DFT results

a C dangling bond (backed by three Si) near the interface of SiO2 on the polar faces of 4H-SiC, 0.8 Å into the 4H-SiC from interface 2, the C face, (000-1), of 4H-SiC against SiO2, total charge 0, reaction: C-F + H2O → C-OH + HF by HISS (remark: one path at one site in one model; not checked against measurements) => energy of the transition state with respect to a lone neutral passivated site and a free H2O molecule 3.72 eV, product-state energy referenced to the isolated neutral passivated defect and gaseous H2O -0.20 eV
a Si dangling bond (backed by three O) near the interface of SiO2 on Si0.75Ge0.25(001) strained to Si, 3.6 Å into the amorphous SiO2 from interface 2, total charge 0, reaction: Si-Cl + H2O → Si-OH + HCl by HISS (remark: one path at one site in one model; not checked against measurements) => energy of the transition state with respect to a lone neutral passivated site and a free H2O molecule 1.22 eV, product-state energy referenced to the isolated neutral passivated defect and gaseous H2O -0.23 eV